Q: What does hybrid DFT (HSE06) give for $\mathrm{Fe_{In}}$ in cubic indium aluminum arsenide (InAl$_{3}$As$_{4}$) [#215] (chemically ordered alloy) (remark: this method missed its lab check on levels)?
A: The zero phonon line (electron capture at charge 0) is 1.46 eV, the relaxation energy (electron capture at charge 0) is 0.13 eV, the mean phonon energy (electron capture at charge 0) is 38 meV, the lower bound on the Huang Rhys factor (electron capture at charge 0) is 3.4, the classical barrier to nonradiative capture (electron capture at charge 0) is 3.44 eV and the emission peak if radiative (electron capture at charge 0) is 1.33 eV.

Task: estimate the DFT (r2SCAN) result for an In atom (bonded to 6 O; 2.71 Å from the defect) at interstitial H (charge -1; as a hydroxyl; nearest metals In at 2.5 Å, In at 2.7 Å, In at 2.7 Å, In at 2.7 Å and In at 2.8 Å) in amorphous indium gallium oxide with an atomic In:Ga ratio of 2:1 (remark: such values missed their lab check, which had only other elements; a learned potential made the glass; metals trap two of the electrons, and in HSE06 such forms are almost never as stable as charge +1; includes a lasting rearrangement of the glass).
Answer: quadrupole coupling C_Q of ¹¹⁵In -176 MHz and field-gradient asymmetry η 0.24

Q: What does LAK on r²SCAN geometries give for anatase TiO$_{2}$ (I41/amd) doped with F on 1.56% of the O sites (9.1×10²⁰ cm⁻³) (neutral dopants in a periodic supercell, undoped r2SCAN lattice parameters, without SOC) (remark: not checked against measurements)?
A: The shift of the valence band edge on doping (aligned at the host's cores) is -0.046 eV, the spectral weight kept by the valence band edge is 98 %, the share of the valence band edge on F is 0.1 %, the shift of the conduction band edge on doping (aligned at the host's cores) is 0.025 eV, the spectral weight kept by the conduction band edge is 99 % and the share of the conduction band edge on F is 0.0 %.

Q: What does HSE06 on r²SCAN geometries give for an In atom (bonded to 6 O; 3.66 Å from the defect) at an O vacancy holding one H (charge -1; as H on metal; the missing O was bonded to 2 Ga and 1 Zn; nearest metals Ga at 1.5 Å, Ga at 1.5 Å, Zn at 2.1 Å, Zn at 3.5 Å and Zn at 3.6 Å) in a-InGaZnO (In:Ga:Zn = 1:4:1) (remark: such values missed their lab check, which had only other elements; a learned potential made the glass; metals trap two of the electrons, and in HSE06 such forms are almost never as stable as charge +1)?
A: The quadrupole coupling C_Q of ¹¹⁵In is 96 MHz.

Q: What does r²SCAN+rVV10 with HSE06 band edges give for $\mathrm{S_{Se}}$ in rhombohedral Bi$_{2}$Se$_{3}$ [#166] (at the 3a Wyckoff position, CN = 6 (Bi), d$_{avg}$ = 3.07 Å, growth conditions most favourable for incorporation, Δμ(S) = -0.03 eV, Δμ(Se) = 0 eV, zero = pure element) (remark: not checked against measurements)?
A: The formation energy with Fermi level at valence band top (charge 0) is 0.04 eV and the formation energy with Fermi level in mid gap is 0.04 eV.

Q: What does rev-vdW-DF2 give for a bilayer of MoSiGeN4 (N-Si-N-Mo-N-Ge-N from the bottom) on MoSi2N4 in AbBcBbA CaAbAaC stacking (stacking written from the bottom layer up, anion sites capitalized, lattice mismatch fully accommodated by strain) (remark: not checked against measurements)?
A: The valence band maximum relative to the vacuum above is -6.055 eV and the conduction band minimum relative to the vacuum above is -4.659 eV.

Task: estimate the optB88-vdW//rev-vdW-DF2 result for the reaction CuI* → Cu* + I* on Al-terminated θ-CuAl2(001) precovered with 19.2 H per nm² (1.46 nm² of surface per periodic cell) (remark: this method puts whole depositions too far uphill; the layer rearranges into a higher form than its reference, and a lower one may exist).
Answer: reaction energy (each species adsorbed separately) 0.02 eV

Q: What does rev-vdW-DF2 give for the reaction cyclo[CCCHCHCHCH]* → cyclo[CCCCHCHCH]* + H* on Si/Ti-terminated C54-TiSi2(131) (axes a < b < c)?
A: The C-H distance in the transition state (breaking bond) is 1.82 Å, the magnitude of the transition state's imaginary frequency (rigid slab) is 628 cm-1, the net Bader charge on the adsorbate in the transition state is -2.52 e and the zero-point correction to the forward barrier is -0.18 eV.